Calculated properties

optPBE-vdW run on RhCo2 (Fd-3m, no. 227), neutral Rh vacancy, 24-atom host supercell, Co-rich regime (remark: doubtful: it includes the strain energy of another functional's geometry) finished: formation energy = 2.3 eV
r²SCAN run on Sc3AlO6 (C2/m, no. 12), neutral Al on the Sc site (6-fold site), 40 atoms/cell finished: computed widest gap near the Fermi level = 3.787 eV, computed gap between filled and empty levels = 3.787 eV
HSE06 run on ZnN6 (C2, no. 5), neutral N vacancy (site 8 of 8), 42-atom host supercell, Zn-rich regime finished: formation energy = 0.3 eV
vdW-DF3-opt2 run on NaIrS2 (10-10) (P-3m1, no. 164), 6.3 Å slab finished: surface energy = 1.0 J/m²
PBEsol run on Zr2IrZn (010) (P2_1/m, no. 11), 8.6 Å slab finished: density of states within about 0.2 eV of the Fermi level = 0.715 states/eV per atom
r²SCAN run on YNbSi (100) (P4/nmm, no. 129), 13.9 Å slab finished: surface energy = 1.9 J/m²
PBEsol run on Rb2Cu2TiTe4 (C222, no. 21), Mn incorporated on the Cu sublattice (site 2 of 2), 1-in-8 replacement finished: substitution energy = 0.6 eV
OFR2 run on Bi3S4 (R-3m) finished: density of states within about 0.2 eV of the Fermi level = 0.339 states/eV per atom